{"compound": "β-ZnMoO4", "method": "r²SCAN with independent particles and HSE06's gap", "Abbe number": 19.1, "spread in the absorption edge across light polarizations [eV]": 0.25, "high-frequency dielectric constant ε_∞ in the independent-particle approximation": 5.39, "photovoltaic efficiency limit for an absorber thickness of 500 nm [%]": 0.2, "optical absorption coefficient α at 589 nm [per μm]": 0.00}
{"compound": "tetragonal PmPd5P", "space_group": "P4/mmm", "method": "a learned potential, Reuss's bound at 300 K, on a structure that the potential relaxed and DFT didn't", "Reuss-averaged bulk modulus B_R at 300 K (ML potential) [GPa]": 150.1}
{"compound": "rhombohedral Cr12O19", "space_group": "R-3", "method": "r²SCAN+U", "net magnetization [μ_B/atom]": 0.0}
{"compound": "cubic Cd3ZnSe4", "space_group": "P-43m", "system": "(100) slab", "method": "r²SCAN+rVV10", "surface energy [J/m^2]": 0.6}
{"compound": "ZnP2", "space_group": "Pna21", "observed": "ZnP2 (phase not stated): formation enthalpy = -24.3 kcal/mol (298 K)", "method": "r²SCANh", "E_form [eV per atom]": -0.3}
{"compound": "tetragonal Mg3Sb2", "space_group": "I4_1/acd", "system": "(112) slab", "method": "DFT (r2SCAN)", "surface energy [J/m^2]": 0.4}
{"compound": "trigonal YWMoO6", "space_group": "P312", "method": "r²SCAN, with HSE06's ε∞", "static dielectric constant": 28}
{"compound": "rhombohedral ZnSn(BO3)2", "space_group": "R-3", "method": "hybrid DFT (HSE06)", "E_form [eV per atom]": -2.1}